| Compound | Space group | Functional | Heat of formation [eV per atom] |
|---|---|---|---|
| CdO6SnTe | No. 149 | HSE06 | -1.08 |